Computed values

ZnCo2S4 (Fd-3m), neutral Co interstitial, 28-atom cell by GGA-PBEsol -> maximum host-atom displacement Δr_max 0.323 angstrom
CaAg intermetallic (Cmcm, orthorhombic), neutral interstitial calcium, 24-atom cell by GGA-PBE -> maximum host-atom displacement Δr_max 2.879 angstrom
AlPS2Se2 (P-4, tetragonal), neutral interstitial phosphorus, 24-atom cell by PBE+D3(BJ) -> maximum host-atom displacement Δr_max 0.935 angstrom
zinc manganese oxide (ZnMn2O4) (I41/amd, tetragonal), neutral lithium in an interstitial position, 28-atom cell by GGA-PBEsol (remark: not the ground state) -> maximum host-atom displacement Δr_max 0.362 angstrom
hafnium(IV) silicate (HfSiO4) (Cmmm, orthorhombic), neutral oxygen vacancy (next to 1 Si), 24-atom cell by GGA-PBE -> maximum host-atom displacement Δr_max 0.182 angstrom
lithium palladium oxide Li2PdO2 (Immm, orthorhombic), neutral interstitial oxygen, 45-atom cell by GGA-PBE -> maximum host-atom displacement Δr_max 0.357 angstrom
ordered Al0.25In0.75P (P-43m, cubic), neutral lithium in an interstitial position, 32-atom cell by GGA-PBE -> maximum host-atom displacement Δr_max 0.075 angstrom
CuAu-ordered In0.5Al0.5As, neutral interstitial arsenic, 32-atom cell by GGA-PBEsol -> maximum host-atom displacement Δr_max 1.347 angstrom
SnSi3Ge4 (P-4m2), neutral Si interstitial, 32-atom cell by GGA-PBE -> maximum host-atom displacement Δr_max 0.167 angstrom
PdNb2O3S3 (Cm), neutral O interstitial, 27-atom cell by r2SCAN+D3(BJ) -> maximum host-atom displacement Δr_max 0.560 angstrom
ScInSiGeO7 (P1, triclinic), neutral interstitial oxygen, 33-atom cell by GGA-PBE -> maximum host-atom displacement Δr_max 0.907 angstrom
TaWSSe3 (P3m1, trigonal), neutral oxygen in an interstitial position, 24-atom cell by rVV10 -> maximum host-atom displacement Δr_max 0.503 angstrom